DFT results

According to r2SCAN+rVV10, Pca2₁ ZrO2 with Mg on 3.12% and Mo on 3.12% of the cation sites (stress-free, one quasi-random Zr30MgMoO64 cell, single domain, axis 1 the long one and 3 along the polarization as counted from fluorite) (remark: not checked against measurements) has a piezoelectric strain constant d33 of -2.9 pm/V, a piezoelectric strain constant d31 of -5.3 pm/V, a piezoelectric strain constant d32 of -3.3 pm/V, a piezoelectric strain constant d15 of -4.2 pm/V, a piezoelectric strain constant d24 of 9.0 pm/V and an effective thin-film piezoelectric constant d33,f, clamped in plane, along c of -5.23 pm/V.